Computed values

We ran r²SCAN+rVV10 on Bi2Ge3Te6 (R-3m) and found that its shear modulus is 26 GPa and its Young's modulus is 63 GPa.

When triclinic Zr7Ca2O16 (P1, triclinic) is calculated with DFT-r2SCAN, the shear modulus is 80 GPa and the Young's modulus is 211 GPa.

We ran DFT-r2SCAN on Ta2MoTcNi2B4 (Pmm2) and found that its shear modulus is 193 GPa and its Young's modulus is 478 GPa.

When ZnIn4Bi2 (I4/mmm) is calculated with DFT-r2SCAN, the shear modulus is 12 GPa and the Young's modulus is 31 GPa.

We ran r²SCAN+D4 on monoclinic GaCuF4 (P21/c, monoclinic) and found that its shear modulus is 19 GPa and its Young's modulus is 48 GPa.

When orthorhombic BeY2O4 (Pnma, orthorhombic) is calculated with DFT-r2SCAN, the shear modulus is 64 GPa and the Young's modulus is 163 GPa.

When orthorhombic TiScB4 (Pmmm, orthorhombic) is calculated with DFT-r2SCAN, the shear modulus is 237 GPa and the Young's modulus is 526 GPa.

We ran r²SCAN+rVV10 on NaSbTe2 (R-3m) and found that its shear modulus is 20 GPa and its Young's modulus is 51 GPa.

We ran DFT-r2SCAN on orthorhombic Cu2Si2As3P (Cmm2, orthorhombic) and found that its shear modulus is 39 GPa and its Young's modulus is 102 GPa.

We ran DFT-r2SCAN on Lu2ScO3 (Pmmn) and found that its shear modulus is 58 GPa and its Young's modulus is 152 GPa.

When monoclinic Sc3CS2 (C2/m, monoclinic) is calculated with DFT-r2SCAN, the shear modulus is 89 GPa and the Young's modulus is 213 GPa.

We ran DFT-r2SCAN on monoclinic SnPd3O8 (P2, monoclinic) and found that its shear modulus is 91 GPa and its Young's modulus is 239 GPa.

We ran DFT-r2SCAN on monoclinic Zr2Hf5N2 (C2/m, monoclinic) and found that its shear modulus is 60 GPa and its Young's modulus is 159 GPa.

We ran r²SCAN+U on monoclinic FeMnF5 (C2/c, monoclinic) and found that its shear modulus is 31 GPa and its Young's modulus is 84 GPa.

In experiments on FeS2 (Pa-3), the shear modulus is 125.7 GPa (pyrite, single crystal, 298 K) and the Young's modulus is 286.8 GPa (pyrite, 298 K, average value). We ran DFT-r2SCAN on pyrite FeS2 and found that its shear modulus is 145 GPa and its Young's modulus is 332 GPa.

We ran DFT-PBEsol on triclinic InCsSi7Te12 (P1, triclinic) and found that its shear modulus is 3 GPa and its Young's modulus is 7 GPa.